- GdAgO2 in R-3m: PBEsol+U+SOC maximum local spin moment 6.803 Bohr magnetons, maximum magnitude of the site-projected orbital moment 0.009 Bohr magnetons
- LaTaN2O in Fmmm, +0.5% biaxial strain in the (100) plane: PET-OMAD-S (machine-learned potential) strain energy per atom 0.921 meV/atom, average in-plane normal stress (+ tensile, − compressive) 2.227 GPa
- PdGe in P63/mmc: DFT (PBEsol) calculated VBM–CBM gap 0.00 eV
- Zr2NbMn2 in Immm: PBEsol+DMFT maximum long-time d-shell magnetic moment in the paramagnetic phase 0.271 Bohr magnetons, max. d-shell μ_inst 1.997 Bohr magnetons, ratio of the quasiparticle effective mass to the band mass 1.198